Calculated properties

PET-MAD-S 1.6 (machine-learned potential) gives LiZn5 [P-62m] (remark: doubtful: the cell and its end members may not have kept one structure) an enthalpy of mixing ΔH_mix with respect to pure P63/mmc lithium and P63/mmc zinc of -148.6 meV per atom.